DFT results

Q: What does ωB97M-V//ωB97X-D3(BJ) give for Cl atom loss from gaseous InCl<sub>2</sub>(NiPr<sub>2</sub>) to form InCl(NiPr<sub>2</sub>) (remark: not checked against measurements)?
A: The energy required to break the bond at T = 0 K is 3.86 eV.

Task: estimate the harmonic transition-state theory on RPBE//rev-vdW-DF2 result for the reaction cyclo[C(CH2)CHCHCHCH]* + O* → cyclo[C(CH2)CCHCHCH]* + OH* on Pt(111).
Answer: log10 of the forward reaction rate per site in s⁻¹ at unit coverages and 200 °C -1.6, log10 of the forward reaction rate per site in s⁻¹ at unit coverages and 300 °C 0.9, log10 of the forward reaction rate per site in s⁻¹ at unit coverages and 400 °C 2.8 and log10 of the reverse reaction rate per site in s⁻¹ at unit coverages and 300 °C 8.0

Q: What does r²SCAN+rVV10 give for the reaction [C6H6N]* + MoO2Cl2 → Cl* + [C6H6N]MoO2Cl at a full inhibitor layer of aniline (bound by aniline + OH* → C6H6N* + H2O; 3.4 per nm²), less one molecule per cell, on amorphous SiO2 with 4.1 OH per nm² (1.45 nm² cell) (remark: one patch of a glass that a learned potential made; the slab has a lower form)?
A: The Bader charge on the reacting Si atom in the transition state is 3.27 e, the Bader charge on the reacting N atom in the transition state is -1.21 e, the Bader charge on the reacting Mo atom in the transition state is 2.47 e and the Bader charge on the reacting Cl atom in the transition state is -0.77 e.

Task: estimate the ωB97M-V//ωB97X-D3(BJ) result for the gas-phase dissociation SiMe2(OMe)⁻ → SiMe(OMe) + CH3⁻ (remark: not checked against measurements).
Answer: dissociation energy D_0 3.05 eV

Task: estimate the r²SCAN + Boltzmann transport with a constant mean free path result for cubic Ti<sub>2</sub>C (r2SCAN structure) (remark: not checked against measurements).
Answer: transverse orbital magnetoresistance ratio averaged over three axes for field times mean free path of 100 T nm 1.4 %, transverse orbital magnetoresistance ratio averaged over three axes for field times mean free path of 1000 T nm 38 %, orbital contribution to the longitudinal magnetoresistance at Bλ = 100 T nm, averaged over x, y and z 0.43 % and orbital contribution to the longitudinal magnetoresistance at Bλ = 1000 T nm, averaged over x, y and z 7.5 %

Task: estimate the LDA on r²SCAN geometries result for the I<sub>2</sub> stacking fault on (0001) in AlN in P6<sub>3</sub>mc, #186 (with 2×10²⁰ free holes per cm³) (remark: not checked against measurements).
Answer: fault energy per unit area 198 mJ/m²

Task: estimate the r²SCAN with a full core hole result for an O atom (neighbours Ga at 1.87 Å (which has 4 O), In at 2.07 Å (5 O), In at 2.13 Å (4 O); 3.26 Å from the defect) at an O vacancy (charge 0; the missing O was bonded to 2 In and 1 Ga; nearest metals In at 1.9 Å, In at 1.9 Å, Ga at 3.0 Å, In at 3.1 Å and Ga at 3.5 Å) in a-InGaZnO<sub>4</sub> (1 eV broadening, energy scale calibrated to ZnO's measured peak) (remark: not checked against measurements; a learned potential made the glass).
Answer: peak absorption cross section at the oxygen K edge (1st peak out of 3) 0.82 Mb, cross section at the 2nd of 3 maxima in the O K-edge NEXAFS 0.64 Mb and O K-edge absorption cross section at the 3rd of 3 peaks 0.55 Mb

Q: What does HSE06 give for C on Si's site next to interstitial N in diamond cubic Si in Fd-3m (in its lowest form at each charge)?
A: The relaxation volume at charge +1, Fermi level at the top of the valence band is -18.6 Å^3, the Ω<sub>rel</sub> for q = +1 with E<sub>F</sub> at the conduction-band minimum is -21.5 Å^3, the biaxial strain coefficient of the defect formation energy ((001) plane, tensile positive), lowest value over all orientations, charge state +1, Fermi energy at the valence-band edge is 51 meV/%, the largest (most positive) strain derivative of the formation energy among defect orientations, (001) biaxial tension, charge state +1, Fermi level at the valence band maximum is 329 meV/%, the lowest slope of formation energy vs. tensile strain among defect orientations, uniaxial stress along [110], charge +1, Fermi level at the valence band maximum is 11 meV/% and the max ∂E<sub>form</sub>/∂ε for [110] uniaxial stress, tension positive, maximum taken over orientations, charge state q = +1, ε<sub>F</sub> = VBM is 223 meV/%.

Task: estimate the rev-vdW-DF2 result for the reaction MoBr* + H* → Mo* + HBr* on Mo(321) (remark: this method missed its lab check; no saddle, and the path may rise further; the top lies below the separated reactants or products).
Answer: ΔE<sub>max</sub> of the proposed path vs. separately adsorbed reactants 1.88 eV

Task: estimate the transition-state theory on CCSD(T)//PBE0-D3(BJ) result for the gas-phase reaction Zn(OEt)2 + HF → ZnF(OEt) + EtOH (remark: not checked against measurements; the saddle lies below the separated products; the reactants first form a complex; the barrier from the reactants' complex may be much higher).
Answer: log10 k<sub>eff</sub> (s⁻¹) per molecule at 100 Pa co-reactant pressure and 300 °C 6.8 and log10 k<sub>eff</sub> (s⁻¹) per molecule at 100 Pa co-reactant pressure and 400 °C 6.1

Task: estimate the transition-state theory with Eckart tunneling on PBE0-D3(BJ)//ωB97X-D3(BJ) result for the gas-phase ligand exchange Rh(CH2CHCHCH2)Cp + AlCl3 → Rh(CH2CHCHCH2)Cl + AlCpCl2 (remark: not checked against measurements; in ωB97M-V at 300 °C it's limited by the products' separation, so only an upper bound; overstated, as the saddle lies below the reactants).
Answer: base-10 logarithm of the limiting high-pressure rate constant k<sub>∞</sub> in cm³ molecule⁻¹ s⁻¹ at 100 °C -27.3, base-10 logarithm of the limiting high-pressure rate constant k<sub>∞</sub> in cm³ molecule⁻¹ s⁻¹ at 200 °C -23.2, base-10 logarithm of the limiting high-pressure rate constant k<sub>∞</sub> in cm³ molecule⁻¹ s⁻¹ at 300 °C -20.5 and base-10 logarithm of the limiting high-pressure rate constant k<sub>∞</sub> in cm³ molecule⁻¹ s⁻¹ at 400 °C -18.6

Q: What does HSE06 ΔSCF on r²SCAN+rVV10 geometries give for a C atom (in C3H5O2; bonded to 2 O and C) of reacted EtCOOH (split into C3H5O2 (on Zr) and H (on O)) on (-111)-oriented monoclinic ZrO<sub>2</sub> after surface hydroxylation (4.5 × 10¹⁴ OH/cm² in bridging sites) (coverage 0.75 per nm²) (remark: not checked against measurements; other products may be lower; less sure, as electrons probably drifted into a level that the hole pulls down)?
A: The core-level C 1s binding-energy shift (relative to C bonded to 2 O and C in gaseous EtCOOH) is -1.79 eV.